Calculated properties

Task: estimate the r2SCAN result for Mg₂Hf₅O₁₂ in P1̄, #2.
Answer: magnetic moment 0.00 μB per atom

Q: What does PBE give for TmIr₃B₂ in P6/mmm, #191 (remark: 4f moments left out)?
A: The magnetic moment is 0.00 μB per atom.